DFT results

Calculations on Sr2CoSn2O7 (space group P-421m) with r2SCAN yield a maximum spin magnetic moment on a single atom of 2.630 μB.